| Formula | Space group | Case | Theory | Remark | Result |
|---|---|---|---|---|---|
| SO3 | P21/c | +1.5% shear strain between [001] and [010] | SevenNet-l3i5+D3(BJ) (machine-learned potential) | - | lowest optical phonon at the zone centre (negative if imaginary) 34.71 cm⁻¹ |
| Rb3NaAuICl2 | No. 6 | [100]–[010] shear strain: +1.5% | PET-OMAD-S (machine-learned potential) | - | lowest optical phonon at the zone centre (negative if imaginary) 27.13 cm⁻¹ |
| GdLaON | No. 10 | - | SevenNet-l3i5 (machine-learned potential) | doubtful: the cell and its end members may not have kept one structure | energy of mixing from GdLaO2 and GdLaN2 in the R-3m structure -40.60 meV/atom |
| Al7P6As | No. 160 | - | PBEsol | - | long-wavelength refractive index (mean over directions) 2.909; birefringence (extraordinary less ordinary index) 0.000 |
| LaCuS2 | No. 156 | [0001]–[1-100] shear strain: +0.75% | HISS | - | calculated smallest direct gap 3.494 eV; energy relative to the unstrained cell 0.076 meV/atom; shear stress 0.144 GPa |
| TiPdRhGa | No. 119 | - | PBEsol | - | bulk modulus 200 GPa |
| NaLuO2 | I41/amd | - | PET-OMat-S (machine-learned potential) | - | volume 13 Å³ per atom |
| Sr4As2O | No. 107 | - | r2SCAN | - | static permittivity 36 |
| CuAgZn2 | Fm-3m | on the lattice of PdAgZn2 | HISS | - | calculated band gap 0.0 eV |
| Mg3ZnSi2O8 | R-3m | - | r2SCAN | - | static permittivity 9 |
| InAl3AsSb3 | P3m1 | - | TASK | - | mean electron mass 0.14 electron masses |
| OsPt5 | No. 65 | - | HISS | - | calculated band gap 0.0 eV |